{"compound": "Au2HgSiSSe3", "space_group": "Cm", "method": "r2SCAN meta-GGA", "hole conductivity effective mass (directional harmonic mean) [m_0]": 0.459}
{"compound": "GaAl4P4N", "space_group": "P1", "method": "GGA-PBEsol", "hole conductivity effective mass (directional harmonic mean) [m_0]": 0.419, "Hill shear modulus [GPa]": 53.62, "Young's modulus E in the Hill approximation [GPa]": 136.6, "maximum zone-centre phonon frequency ω_max of the modelled cell [cm^-1]": 612.7, "formation energy referenced to the I-4 phases of GaAl4P5 and GaAl4N5 [meV atom⁻¹]": 81.39, "Poisson's ratio (Voigt–Reuss–Hill average)": 0.274}